When Cs2Ga2O(BO3)2 (space group C222_1) (temperature: 1200) is calculated with PET-MAD corrected by r2SCAN, the thermal expansion anisotropy (α_max − α_min along the cell axes) from 300 K to 1200 K in MD with a DFT-corrected potential is 53.5 ×10⁻⁶ K⁻¹.

When alpha-ThSi2-type lanthanum disilicide (temperature: 1200) is calculated with PET-MAD corrected by r2SCAN, the thermal expansion anisotropy (α_max − α_min along the cell axes) from 300 K to 1200 K in MD with a DFT-corrected potential is 18.5 ×10⁻⁶ K⁻¹.